First-principles data

According to HSE06, monoclinic CoRh2Se6 (space group No. 12) has a calculated electronic band gap of 0.00 eV.

At the r2SCAN level, orthorhombic Cd3STe2 (space group No. 44) ((001)-plane biaxial strain: -1%) shows a strain-induced change in total energy of 0.988 meV atom⁻¹ and a direction-averaged in-plane stress σip (positive for tension) of -0.432 GPa.

According to PBEsol+DMFT, Cr2Rh3Cu (space group P4/mmm) has a calculated electronic band gap of 0.00 eV.

At the SevenNet-0 (machine-learned potential) level, tetragonal CdAgCsTe2 (space group No. 119) shows a VRH shear modulus G of 5.54 GPa, an isotropic Young's modulus in the Voigt–Reuss–Hill (VRH) scheme of 14.86 GPa, an elastic stiffness constant C11 of 29.33 GPa, an elastic stiffness constant C12 of 7.91 GPa, an elastic stiffness constant C13 of 11.28 GPa and an elastic stiffness constant C33 of 21.84 GPa.

According to r2SCAN, LaCoSnN (space group P4/nmm) has an electronic DOS in a window of about ±0.2 eV centered on the Fermi energy of 0.312 states/eV per atom, a spin polarization P close to the Fermi level of 2.24 % and a largest single-site spin moment (m_max) of 1.492 Bohr magnetons.

According to SevenNet-l3i5 (machine-learned potential), CaBiSe2F (space group P4/nmm) has a VRH shear modulus G of 17.33 GPa, an isotropic Young's modulus in the Voigt–Reuss–Hill (VRH) scheme of 46.18 GPa, an elastic stiffness constant C11 of 85.36 GPa, an elastic stiffness constant C12 of 47.87 GPa, an elastic stiffness constant C13 of 25.64 GPa and an elastic stiffness constant C33 of 59.46 GPa.

At the MACE-MPA-0 (machine-learned potential) level, tetragonal AlNi4Zr5 (space group No. 83) shows a cell volume per atom of 17.2 Å³/atom.

According to MN15-L, trigonal dititanium carbide (space group No. 164) (lattice parameters set to Zr2C values) has a calculated electronic band gap of 0.00 eV.

According to LAK, CdIrLi2 (space group I4/mmm) (remark: doubtful) has an electronic DOS in a window of about ±0.2 eV centered on the Fermi energy of 0.353 states/eV per atom and an average Fermi velocity of 6.072 10⁵ m/s.

According to r2SCAN, monoclinic Al2HfF8 (space group No. 12) has a bulk modulus K of 58 GPa.

At the rev-vdW-DF2 level, triclinic nitrogen (space group No. 2) (+1.5% uniaxial strain parallel to [010]) (remark: doubtful) shows a hole conductivity effective mass (directional harmonic mean) of 5.015 m₀.

According to PBEsol, orthorhombic AuAgBa4O6 (space group No. 63) (at 20 GPa) has an electron band mass of 0.76 m₀.